{"formula": "ZrO2", "case": "film with its surfaces parallel to the (001) planes, thickness of about 8 Å, with substitution of the outermost Zr by Ge", "xc": "PBEsol", "mean distance to the nearest neighbour [Å]": 1.896, "height between the outermost atoms [Å]": 6.227, "distance from a replaced site to the nearest atom of the rest of the film [Å]": 1.767}
{"formula": "hexagonal InTe", "sg": "P63/mmc", "case": "nanosheet, 1 layer thick", "xc": "PBE+D3(BJ)", "mean distance to the nearest neighbour [Å]": 2.825, "height between the outermost atoms [Å]": 5.604, "lattice constant a [Å]": 4.314}
{"formula": "W2MoTe3SSe2", "case": "nanosheet", "xc": "r2SCAN", "mean distance to the nearest neighbour [Å]": 2.553, "height between the outermost atoms [Å]": 3.778, "lattice constant a [Å]": 3.416, "lattice constant b [Å]": 17.67, "mean distance from S to its 3 nearest neighbours [Å]": 2.417, "mean distance from Te to its 3 nearest neighbours [Å]": 2.724}
{"formula": "HfO2", "case": "film with its surfaces parallel to the (100) planes, thickness of about 10 Å, with substitution of the outermost O by S", "xc": "PBE", "mean distance to the nearest neighbour [Å]": 2.101, "height between the outermost atoms [Å]": 10.31, "distance from a replaced site to the nearest atom of the rest of the film [Å]": 2.413}
{"formula": "Ni", "case": "film with its surfaces parallel to the (0001) planes, thickness of about 10 Å, with substitution of the outermost Ni by Co", "xc": "PBEsol", "mean distance to the nearest neighbour [Å]": 2.417, "height between the outermost atoms [Å]": 7.947, "distance from a replaced site to the nearest atom of the rest of the film [Å]": 2.409}
{"formula": "fluorite-type PtAl2(311) surface", "sg": "Fm-3m", "case": "d_slab = 10.7 Å", "xc": "PBEsol", "mean distance to the nearest neighbour [Å]": 2.488, "distance between the film's outermost nuclei [Å]": 9.517, "shortest distance between two atoms [Å]": 2.433}
{"formula": "Ga2Cu", "case": "film with its surfaces parallel to the (110) planes, thickness of about 10 Å, with substitution of the outermost Ga by In", "xc": "PBEsol", "mean distance to the nearest neighbour [Å]": 2.492, "height between the outermost atoms [Å]": 8.835, "distance from a replaced site to the nearest atom of the rest of the film [Å]": 2.568}
{"formula": "trigonal SrAl2Si2(11-20) surface", "sg": "P-3m1", "case": "d_slab = 8.4 Å", "xc": "PBE", "mean distance to the nearest neighbour [Å]": 2.619, "distance between the film's outermost nuclei [Å]": 6.578, "shortest distance between two atoms [Å]": 2.447}
{"formula": "Zn3CoBr8", "case": "sheet", "xc": "r2SCAN", "mean distance to the nearest neighbour [Å]": 2.606, "height between the outermost atoms [Å]": 2.959, "lattice constant a [Å]": 7.503, "mean distance from Co to its 6 nearest neighbours [Å]": 2.597, "mean distance from Zn to its 6 nearest neighbours [Å]": 2.618}
{"formula": "δ1-MoN(11-20) surface", "case": "d_slab = 7.2 Å", "xc": "PBE", "mean distance to the nearest neighbour [Å]": 2.123, "distance between the film's outermost nuclei [Å]": 5.622, "shortest distance between two atoms [Å]": 2.073}
{"formula": "rhombohedral CuScAsCl", "sg": "R3m", "case": "nanosheet, 1 layer thick", "xc": "PBE+D3(BJ)", "mean distance to the nearest neighbour [Å]": 2.473, "height between the outermost atoms [Å]": 4.023, "lattice constant a [Å]": 3.795}
{"formula": "tetragonal Sc4AlN5(110) surface", "sg": "I4/m", "case": "d_slab = 19.6 Å", "xc": "PBEsol", "mean distance to the nearest neighbour [Å]": 2.119, "distance between the film's outermost nuclei [Å]": 18.42, "shortest distance between two atoms [Å]": 1.980}
{"formula": "trigonal Mg2STe(11-20) surface", "sg": "P3m1", "case": "d_slab = 6.4 Å", "xc": "PBEsol", "mean distance to the nearest neighbour [Å]": 2.520, "distance between the film's outermost nuclei [Å]": 5.048, "shortest distance between two atoms [Å]": 2.357}
{"formula": "LiAgCl2", "sg": "P4/mmm", "case": "(110) surface, 10.7 Å film", "xc": "PBEsol", "mean distance to the nearest neighbour [Å]": 2.583, "distance between the film's outermost nuclei [Å]": 8.454, "shortest distance between two atoms [Å]": 2.447}
{"formula": "orthorhombic AuCuSn8(010) surface", "sg": "C222", "case": "d_slab = 17.7 Å", "xc": "PBE", "mean distance to the nearest neighbour [Å]": 2.788, "distance between the film's outermost nuclei [Å]": 14.57, "shortest distance between two atoms [Å]": 2.724}
{"formula": "Fe3MnPtNi", "sg": "P4mm", "case": "(110) surface, 3.6 Å film", "xc": "PBEsol", "mean distance to the nearest neighbour [Å]": 2.419, "distance between the film's outermost nuclei [Å]": 1.980, "shortest distance between two atoms [Å]": 2.318}
{"formula": "monoclinic MgZn3O4(010) surface", "sg": "Cm", "case": "d_slab = 4.9 Å", "xc": "PBE", "mean distance to the nearest neighbour [Å]": 1.920, "distance between the film's outermost nuclei [Å]": 3.323, "shortest distance between two atoms [Å]": 1.880}
{"formula": "FeB-type TiSi(010) surface", "sg": "Pnma", "case": "d_slab = 5.4 Å", "xc": "PBEsol", "mean distance to the nearest neighbour [Å]": 2.432, "distance between the film's outermost nuclei [Å]": 3.858, "shortest distance between two atoms [Å]": 2.363}
{"formula": "tetragonal MgCuO2(001) surface", "sg": "I41/amd", "case": "d_slab = 6.8 Å", "xc": "LDA", "mean distance to the nearest neighbour [Å]": 2.001, "distance between the film's outermost nuclei [Å]": 4.648, "shortest distance between two atoms [Å]": 2.000}
{"formula": "PdSi", "case": "film with its surfaces parallel to the (100) planes, thickness of about 11 Å, with substitution of the outermost Si by Al", "xc": "PBE", "mean distance to the nearest neighbour [Å]": 2.442, "height between the outermost atoms [Å]": 10.27, "distance from a replaced site to the nearest atom of the rest of the film [Å]": 2.475}
{"formula": "ZrTa2C3", "sg": "P21/m", "case": "(100) surface, 5.5 Å film", "xc": "PBEsol", "mean distance to the nearest neighbour [Å]": 2.097, "distance between the film's outermost nuclei [Å]": 4.273, "shortest distance between two atoms [Å]": 2.050}
{"formula": "hexagonal CrNbC2(11-20) surface", "sg": "P-6m2", "case": "d_slab = 4.4 Å", "xc": "PBE", "remark": "doubtful", "mean distance to the nearest neighbour [Å]": 1.978, "distance between the film's outermost nuclei [Å]": 2.940, "shortest distance between two atoms [Å]": 1.892}
{"formula": "Ga2AlPAs2", "sg": "Cm", "case": "(010) surface, 5.9 Å film", "xc": "r2SCAN", "mean distance to the nearest neighbour [Å]": 2.378, "distance between the film's outermost nuclei [Å]": 4.463, "shortest distance between two atoms [Å]": 2.319}
{"formula": "monoclinic GeSiO4(010) surface", "sg": "P21/c", "case": "d_slab = 8.6 Å", "xc": "PBEsol", "mean distance to the nearest neighbour [Å]": 1.766, "distance between the film's outermost nuclei [Å]": 8.372, "shortest distance between two atoms [Å]": 1.706}
{"formula": "orthorhombic MoB(001) surface", "case": "d_slab = 7.7 Å", "xc": "r2SCAN", "mean distance to the nearest neighbour [Å]": 2.038, "distance between the film's outermost nuclei [Å]": 6.084, "shortest distance between two atoms [Å]": 1.796}
{"formula": "hexagonal Cu3Sn(0001) surface", "sg": "P63/mmc", "case": "d_slab = 4.3 Å", "xc": "PBE", "mean distance to the nearest neighbour [Å]": 2.624, "distance between the film's outermost nuclei [Å]": 2.515, "shortest distance between two atoms [Å]": 2.562}
{"formula": "orthorhombic Mo2NiB2(010) surface", "case": "d_slab = 4.5 Å", "xc": "LDA", "mean distance to the nearest neighbour [Å]": 1.963, "distance between the film's outermost nuclei [Å]": 3.491, "shortest distance between two atoms [Å]": 1.742}
{"formula": "wurtzite GaSb(10-10) surface", "sg": "P63mc", "case": "d_slab = 3.7 Å", "xc": "PBEsol", "mean distance to the nearest neighbour [Å]": 2.616, "distance between the film's outermost nuclei [Å]": 2.041, "shortest distance between two atoms [Å]": 2.616}
{"formula": "cubic GaN(110) surface", "case": "d_slab = 9.7 Å", "xc": "PBE", "mean distance to the nearest neighbour [Å]": 1.925, "distance between the film's outermost nuclei [Å]": 8.101, "shortest distance between two atoms [Å]": 1.863}
{"formula": "CdO", "case": "film with its surfaces parallel to the (10-10) planes, thickness of about 12 Å, with substitution of the outermost Cd by Mg", "xc": "LDA", "mean distance to the nearest neighbour [Å]": 2.040, "height between the outermost atoms [Å]": 9.741, "distance from a replaced site to the nearest atom of the rest of the film [Å]": 1.867}
{"formula": "rhombohedral Sn2CGe(11-20) surface", "sg": "R3m", "case": "d_slab = 5.9 Å", "xc": "PBEsol", "mean distance to the nearest neighbour [Å]": 2.188, "distance between the film's outermost nuclei [Å]": 5.035, "shortest distance between two atoms [Å]": 1.432}
{"formula": "monoclinic Co3Cu2(001) surface", "sg": "C2/m", "case": "d_slab = 7.9 Å", "xc": "PBEsol", "mean distance to the nearest neighbour [Å]": 2.383, "distance between the film's outermost nuclei [Å]": 7.010, "shortest distance between two atoms [Å]": 2.352}